{"compound": "the gas-phase dissociative electron attachment e⁻ + CFClI2 → CClI2 + F⁻", "method": "CCSD(T)//ωB97X-D3(BJ)", "remark": "not checked against measurements", "thermochemical threshold energy at 0 K [eV]": 0.94}
{"compound": "bare Ru(0001)", "system": "reaction Hf(NMe2)4 → Hf(NMe2)3* + NMe2* (Hf(NMe2)4 = tetrakis(dimethylamido)hafnium) at a full inhibitor layer of trimethoxy(propyl)silane (bound by Si(nPr)(OMe)3 → SiC6H15O3* + ½ H2; 1.9 per nm²), 1.57 nm² cell", "method": "rev-vdW-DF2//r2SCAN+rVV10", "remark": "not checked against measurements; from a constrained structure, not a true saddle", "transition-state energy (relative to the separated reactants) [eV]": 2.22, "activation barrier (from the adsorbed state) [eV]": 2.86, "shift of the transition-state energy by the inhibitor (inhibited less uninhibited surface, each at its best site) [eV]": 4.78}
{"compound": "gaseous SnCl3(NHMe)", "system": "name: trichloro(methylamido)tin", "method": "ωB97X-D3(BJ)", "zero-point energy [eV]": 1.584}
{"compound": "3C-SiC crystal (F-43m) with 3.0×10²¹ bismuth atoms per cubic centimeter incorporated on 6.25% of its silicon sites", "system": "periodic dopants in charge state q = 0, undoped lattice parameters from r2SCAN, w/o SOC", "method": "LAK on r2SCAN geometries", "remark": "not checked against measurements", "band velocity relative to the undoped band's (corrected for the array's band folding, at the Fermi surface)": 0.98, "spectral weight kept by the unfolded band (at the Fermi surface) [%]": 96, "share of the band on Bi (at the Fermi surface) [%]": 10, "share of the band on the replaced atom before doping (at the Fermi surface) [%]": 4.8}
{"compound": "the product complex of the gas-phase ligand exchange Rh(CH2CHCH2)(CO)2 + SiH2Cl2 → RhCl(CO)2 + SiH2ClCH2CHCH2", "system": "singlet", "method": "ωB97X-D3(BJ)", "entropy at 298 K and 1 bar relative to the separated reactants [J/(mol K)]": -168.2, "total Hirshfeld charge on the first reactant's atoms [e]": 0.29}
{"compound": "H_i in an Pt(111)/a-HfO₂/Pt(111) stack", "system": "N = 9.9×10¹³ cm⁻², 1.9 Å from the electrode's outermost plane at interface 1", "method": "DFT-PBEsol", "remark": "one site in one model", "number of Bader electrons that the electrode gains from the defect": 0.41, "Bader charge of the H atom [e]": 0.56}
{"compound": "bond scission in SiHN(CH₃)₂* yielding SiN(CH₃)₂* + H* on hexagonal MoSi₂(10-11) terminated by Si atoms", "method": "optB88-vdW//rev-vdW-DF2", "remark": "the same calculation in rev-vdW-DF2 missed its lab check", "activation barrier from the adsorbed reactant [eV]": 0.91}
{"compound": "gaseous Rh(Me-amd)(CO)2", "system": "name: dicarbonyl(N,N'-dimethylacetamidinato)rhodium", "method": "ωB97M-V without VV10//ωB97X-D3(BJ)", "dipole moment [D]": 3.59}
{"compound": "interstitial H in loosely packed, low-density amorphous InGaZnO₄ (5.24 g/cm³)", "system": "site mean", "method": "DD-PBE0 + transition-state theory with r2SCAN prefactors", "remark": "a learned potential made the glass; not checked against measurements; in r2SCAN it would probably ionise first at some sites", "log10 of the lowest-barrier hop's rate per second (charge -1, H moves among the metals, at 100 °C)": 3.3, "log10 of the lowest-barrier hop's rate per second (charge -1, H moves among the metals, at 250 °C)": 6.0, "log10 of the lowest-barrier hop's rate per second (charge -1, H moves among the metals, at 400 °C)": 7.6}
{"compound": "the aqueous cleavage of the Ti-O bond of Ti(OH)3-OTi(OH)3 (a cluster model of TiO2) by NH3", "system": "3 further explicit waters, etchant at 1 mol/L, an alternative to the lowest path found, a path on which the metal first binds the new group", "method": "ωB97M-V/C-PCM//B3LYP-D4", "remark": "this method missed its lab check; the metal has fewer neighbors than in many solids, so may react far more easily than its film; the metal may hold too few waters; ωB97M-V's barriers on metals are below measured ones; forms with a further bridge, which can be much lower, were left out", "Gibbs energy barrier at 25 °C (largest rise from the reactants or any minimum reached first) [kJ/mol]": 47.8}
{"compound": "hexagonal lanthanum oxide", "system": "Vac_La, charge 0, spin 1/2, about C1 symmetry, nucleus: La with 7 O at 2.28 to 2.81 Å, 4.03 Å from the atom with the most spin", "method": "DD-PBE0 on HSE06 geometries", "remark": "a lower, rearranged state exists; the state is in doubt; the isotropic part lacks core polarization", "isotropic ¹³⁹La hyperfine coupling a [MHz]": -3.46, "axial ¹³⁹La hyperfine coupling b (A∥ = a + 2b) [MHz]": 0.55}
{"compound": "gas-phase dissociative electron attachment e⁻ + IrCp(PF3) → IrCp + PF3⁻", "method": "ωB97M-V//ωB97X-D3(BJ)", "remark": "not checked against measurements; a ground state's spin is unsure", "thermochemical threshold energy at 0 K [eV]": 3.12}